Calculated properties

Formula; Symmetry; Case; Method; Remark; Result; experimental value
GeSi2N4; Pm; -; GFN1-xTB (tight binding); -; theoretical VBM–CBM gap 3.73 eV; -
GaInNAs; P3m1; -; PET-MAD-S 1.6 (machine-learned potential); -; wavenumber of the lowest-lying optical phonon at the Brillouin zone centre (negative if imaginary) 77.92 cm^-1; -
FePt; Pm-3m; -; PBE; not the ground state; "ρ_calc 14.60 g/cm3; mean nearest-neighbour (NN) spacing 2.646 Å; unit cell dimension a 3.056 Å; average nearest-neighbor distance at the 8-coordinate Pt site 2.646 Å"; FePt (tetraferroplatinum, tetragonal, P4/mmm): density = 15.16 g/cm³
ordered Cd0.5Hg0.5Te; P3m1; uniaxially strained by -3% along [11-20]; r2SCAN; -; "E_strained − E_unstrained 4.130 meV/atom; uniaxial stress (tension positive) -1.220 GPa"; -
Fe4Co3Pt; P4/mmm; -; EAM (force field); -; volume 11.4 A^3/atom; -
Cu2PbZrTe4; Pm; -; PBEsol; -; "unit cell dimension a 6.671 Å; lattice constant b 4.185 Å; c lattice constant 7.579 Å; ρ_calc 7.348 g/cm3; mean nearest-neighbour (NN) spacing 2.644 Å; β (conventional cell) 91.27 °"; -
CdZnTe2; P-4m2; -; PBEsol; -; heat of formation -0.38 eV per atom; -
ordered Hg0.25Cd0.75S0.75Se0.25; P3m1; -; r2SCAN; -; "elastic stiffness coefficient c33 89.59 GPa; elastic stiffness coefficient c44 13.30 GPa; Poisson's ratio (Voigt–Reuss–Hill average) 0.376; polycrystalline longitudinal sound velocity 3.745 km/s; polycrystalline transverse sound velocity 1.672 km/s; Debye temperature from elastic wave velocities 188.6 K"; -
RuIrCo; Imm2; uniaxially strained by -1.6% along [001]; PET-OMat-S (machine-learned potential); -; volume 12.9 A^3/atom; -
Rb2FBr; P4/mbm; under 8 GPa; PBE; -; volume 24.0 A^3/atom; -
Y3Ir2Ga2Sb2; C2/m; uniaxially strained by +1% along [001]; PBEsol; -; "unit cell dimension a 10.61 Å; lattice constant b 4.460 Å; c lattice constant 8.999 Å; ρ_calc 9.329 g/cm3; mean nearest-neighbour (NN) spacing 2.686 Å; minimum distance from Ga to its nearest neighbors 2.517 Å"; -
InYAl2N4; Pmm2; -; PET-OMAD-S (machine-learned potential); -; volume 12.7 A^3/atom; -